Q: What does PBEsol give for W migration along the hcp Ru (10-12)[1-210] symmetric tilt GB (remark: the same calculation in r2SCAN missed its lab check)?
A: The activation energy Q for diffusion parallel to [1-210], incl. any defect formation is 4.14 eV, the activation energy Q for diffusion parallel to [10-1-1], incl. any defect formation is 4.48 eV, the change in diffusion activation energy from bulk to boundary (direction of lowest activation energy) is -1.42 eV and the Q_gb − Q_v + E_seg (minimum over directions, E_seg < 0 for segregation) is -1.66 eV.

Q: What does PBEsol give for Au diffusion in Rh (bulk) (remark: the same calculation in r2SCAN missed its lab check)?
A: The Q (formation + migration) is 3.81 eV.